Calculated properties

GGA-PBE run on ordered Ba₀.₂₅Sr₀.₇₅S [Pm-3m] finished: CBM effective mass = 0.43 m_e
PBE+D3(BJ) run on Li₄H₄SeSO₁₀ [P1] finished: CBM effective mass = 1.19 m_e
PBE+D3(BJ) run on CdMgCl4 [C2/m], sheet, 1 layer finished: CBM effective mass = 0.48 m_e
GLLB-SC run on ZnSiPAs [Cc] finished: CBM effective mass = 0.37 m_e
PBE+D3 run on Ge₂CO₂ [I-4m2] (remark: doubtful: differences from other cells or methods may come from unequal k-meshes, smearings or other settings) finished: CBM effective mass = 0.29 m_e
optB88-vdW run on Mg₂GeSnN₄ [Pc] finished: CBM effective mass = 0.19 m_e
DFT-LDA run on HfSSe [C2/m] (remark: doubtful) finished: CBM effective mass = 0.45 m_e
GGA-PBEsol run on Sr2HfTiO6 [I4/m] (remark: doubtful) finished: CBM effective mass = 0.77 m_e
GGA-PBEsol run on Al₃BiO₆ [R3] finished: CBM effective mass = 0.60 m_e
r²SCAN run on La2YH6F3 [R-3m] (remark: doubtful) finished: CBM effective mass = 1.68 m_e
PBEsol+D3(BJ) run on GaAl₅P₂As₄ [Cm] (remark: doubtful) finished: CBM effective mass = 0.32 m_e
GGA-PBEsol run on zinc-blende ZnSe [F-43m] finished: CBM effective mass = 0.09 m_e; vs experiment: electron mass = 0.14 m_e (zincblende, 300 K)
DFT-LDA run on Mg₂SnSiN₄ [Pc] finished: CBM effective mass = 0.27 m_e
GLLB-SC run on BN [P-6m2], sheet, 3 layers finished: CBM effective mass = 0.54 m_e
r²SCAN run on YScInN₃ [I4mm] (remark: doubtful) finished: CBM effective mass = 0.34 m_e
DFT-LDA run on ordered GeSe₀.₇₅S₀.₂₅ [Pm] finished: CBM effective mass = 0.23 m_e
r²SCAN run on rock-salt CaSe finished: CBM effective mass = 0.40 m_e
r2SCAN+SOC run on ScIn₂AlN₄ [Cm] finished: CBM effective mass = 0.22 m_e
r2SCAN+rVV10 run on W2TeSSe2 [Pm] (remark: doubtful) finished: CBM effective mass = 0.56 m_e
r²SCAN run on Cd₄HgZnSe₃Te₃ [Cm] finished: CBM effective mass = 0.07 m_e
GGA-PBE run on CaSeO₃ [Pnma] finished: CBM effective mass = 1.67 m_e
GGA-PBE run on CsRbSnBr4Cl2 [I-4m2] finished: CBM effective mass = 0.48 m_e
DFT-LDA run on orthorhombic PbO finished: CBM effective mass = 0.31 m_e
r²SCAN run on Cd₂Al₃GaSe₈ [C2] finished: CBM effective mass = 0.20 m_e